According to DFT (r2SCAN), Ti13Si3B20 (P-6m2) has a bulk modulus K of 225 GPa.
At the DFT (r2SCAN) level, BaZr$_{4}$N$_{6}$ (#15) shows a formation energy with respect to competing phases of -39 meV atom⁻¹.
According to DFT (r2SCAN), the (01$\bar{1}$1) surface of Ca$_{2}$Ag$_{17}$ (#166) has a surface energy γ of 0.88 J m-2.
At the r2SCAN+rVV10 level, K$_{2}$MgGeTe$_{4}$ (#121) shows a bulk modulus K of 22 GPa.